First-principles data

MS0 gives ScP₂ (P6/mmm, #191) a cell volume per atom of 17 Å³ per atom.
N12 predicts that V₃O₄ (I4/mmm, #139) (remark: doubtful) has a net magnetization of 0.1 Bohr magnetons per atom.
r2SCAN gives RhAl₃S₆ (R-3, #148) a formation enthalpy of -1.0 eV per atom.
rVV10 predicts that tin ditelluride (SnTe₂) (R-3m, #166) (lattice parameters set to ZrTe₂ values) (remark: without LO-TO splitting) has a highest-frequency Γ mode without LO–TO splitting of 126 cm⁻¹.
r2SCAN predicts that β-molybdenum disilicide (P6₂22, #180) (applied [1-100]–[0001] shear of +1.8%) (remark: doubtful: the gap is so narrow that the bands may be crossed or inverted) has a calculated E_g of 0.1 eV.
HSE06 gives RbLi₂F₃ (I4/mmm, #139) a bulk modulus B_0 of 48 GPa.
PBEsol predicts that Pd5Ni (P4/mmm) has a lowest ω_opt(Γ) (< 0 if imaginary) of 78.71 cm⁻¹.
PBEsol predicts that PdRuF₆ (R-3, #148) (+1% isotropic strain within the (0001) plane) (remark: doubtful: two programs disagree under PBEsol) has a net magnetization of 0.0 Bohr magnetons per atom.
PBEsol gives NaAgTe (P4/nmm, #129) a calculated E_g of 0.4 eV.
MS0 predicts that BaAs₂ (P2₁/m, #11) has a formation enthalpy of -0.9 eV per atom.
PET-MAD-S 1.6 (machine-learned potential) predicts that BaPdIn (P-6m2) has a cell volume per atom of 30 Å³ per atom.
r2SCAN gives Sb₃GaAlN₅ (R3m, #160) a density of states N(E) averaged over approximately E_F ± 0.2 eV of 0.264 states/eV per atom.